DFT results

wurtzite beryllium telluride, As at the Te position, substituted fraction x = 1/18 / PET-OMAD-S (machine-learned potential) / substitutional energy 0.84 eV